A Zn atom (with a share of the trapped electrons; neighbours O at 1.95, 2.01 and 2.05 Å; nearest metal In at 2.56 Å; 4.64 Å from the defect) at interstitial H (charge -1; as a hydroxyl; nearest metals Zn at 2.5 Å, Zn at 2.7 Å, In at 2.8 Å, Zn at 2.8 Å and In at 3.1 Å) in amorphous oxide of In and Zn in the atomic ratio 1:2 was studied in HSE06 ΔSCF on r2SCAN geometries (remark: not checked against measurements; a learned potential made the glass; it may ionize in a larger cell; metals trap two of the electrons, and in HSE06 such forms are almost never as stable as charge +1; includes a lasting rearrangement of the glass; without the cell's charged background, about 0.2 eV higher per unit of positive charge), where its core-level Zn 2p binding-energy shift (relative to its element's mean in the defect-free film) equals 0.02 eV.

A Zn atom (neighbours O at 1.94, 1.96 and 2.22 Å; H at 1.60 Å; nearest metal In at 2.79 Å; 1.6 Å from the defect) at an O vacancy with one H 2.9 Å away (charge -1; as H on metal; the missing O was bonded to 3 In and 1 Zn; the metals nearest to the vacant site are In at 1.9 Å, In at 2.1 Å, Zn at 2.2 Å, In at 2.2 Å and In at 3.6 Å) in amorphous In-Ga-Zn-O (In:Ga:Zn = 4:1:1) was studied in r2SCAN ΔSCF (remark: not checked against measurements; a learned potential made the glass; it may ionize in a larger cell; metals trap two of the electrons, and in HSE06 such forms are almost never as stable as charge +1; without the cell's charged background, about 0.2 eV higher per unit of positive charge), where its core-level Zn 2p binding-energy shift (relative to its element's mean in the defect-free film) equals 0.05 eV.

Within LAK ΔSCF on r2SCAN geometries, a Zn atom (neighbours O at 1.96, 1.99 and 2.04 Å; H at 1.67 Å; nearest metal Zn at 2.83 Å; 1.67 Å from the defect) at an O vacancy holding two H (charge 0; as two H on metals; the missing O was bonded to 4 Zn; nearest metals Zn at 1.7 Å, Zn at 2.0 Å, Zn at 2.5 Å, Zn at 3.1 Å and Zn at 3.4 Å) in amorphous In-Zn oxide (In:Zn = 1:3) (remark: not checked against measurements; a learned potential made the glass; includes a lasting rearrangement of the glass) is found to have a core-level Zn 2p binding-energy shift (relative to its element's mean in the defect-free film) of 0.47 eV.

Within r2SCAN ΔSCF, the nearest metal to an H on metal at interstitial H (charge -1) in a-InGaZnO$_{4}$ model prepared by cooling at 3 K/ps (remark: not checked against measurements; a learned potential made the glass; without the cell's charged background, about 0.2 eV higher per unit of positive charge; some sites include a lasting rearrangement of the glass; most sites probably have a lower form) is found to have a core-level Zn 2p binding-energy shift (relative to its element's mean in the defect-free film, mean over the 6 sites where it's bonded to 4 O and 1 H) of -0.03 eV.

A Zn atom (neighbours O at 1.89, 1.94, 2.02 and 2.08 Å; nearest metal In at 2.90 Å) in amorphous In-Ga-Zn-O (In:Ga:Zn = 5:1:6) (no defects, quench #6) was studied in HSE06 ΔSCF on r2SCAN geometries (remark: not checked against measurements; a learned potential made the glass), where its core-level Zn 2p binding-energy shift (relative to its element's mean in the defect-free film) equals 0.16 eV.

A Zn atom (neighbours O at 1.94, 1.99 and 2.03 Å; H at 1.67 Å; nearest metal Zn at 2.69 Å; 1.67 Å from the defect) at an O vacancy with one H 2.1 Å away (charge -1; as H on metal; the missing O was bonded to 1 Ga and 3 Zn; the metals nearest to the vacant site are Ga at 1.5 Å, Zn at 1.7 Å, Zn at 1.8 Å, Zn at 2.0 Å and Zn at 3.3 Å) in amorphous In-Ga-Zn-O (In:Ga:Zn = 1:1:2) was studied in r2SCAN ΔSCF (remark: not checked against measurements; a learned potential made the glass; it may ionize in a larger cell; metals trap two of the electrons, and in HSE06 such forms are almost never as stable as charge +1; without the cell's charged background, about 0.2 eV higher per unit of positive charge), where its core-level Zn 2p binding-energy shift (relative to its element's mean in the defect-free film) equals -0.19 eV.

A Zn atom (neighbours O at 1.92, 1.95 and 2.08 Å; H at 1.62 Å; nearest metal In at 2.83 Å; 1.62 Å from the defect) at an O vacancy holding one H (charge -1; as H on metal; the missing O was bonded to 3 In and 1 Zn; nearest metals In at 1.8 Å, In at 2.2 Å, Zn at 2.2 Å, In at 2.3 Å and Zn at 3.7 Å) in amorphous In-Ga-Zn-O (In:Ga:Zn = 2:1:2) was studied in HSE06 ΔSCF on r2SCAN geometries (remark: not checked against measurements; a learned potential made the glass; it may ionize in a larger cell; metals trap two of the electrons, and in HSE06 such forms are almost never as stable as charge +1; without the cell's charged background, about 0.2 eV higher per unit of positive charge), where its core-level Zn 2p binding-energy shift (relative to its element's mean in the defect-free film) equals 0.12 eV.

Within HSE06 ΔSCF on r2SCAN geometries, a Zn atom (neighbours O at 1.93, 1.99 and 2.04 Å; H at 1.62 Å; nearest metal Zn at 2.81 Å; 1.62 Å from the defect) at an O vacancy holding one H (charge +1; as H on metal; the missing O was bonded to 2 In and 2 Zn; nearest metals Zn at 1.8 Å, Zn at 2.0 Å, In at 2.1 Å, In at 3.0 Å and In at 3.7 Å) in amorphous In-Zn oxide (In:Zn = 2:1) (remark: not checked against measurements; a learned potential made the glass; includes a lasting rearrangement of the glass; without the cell's charged background, about 0.2 eV higher per unit of positive charge) is found to have a core-level Zn 2p binding-energy shift (relative to its element's mean in the defect-free film) of 0.49 eV.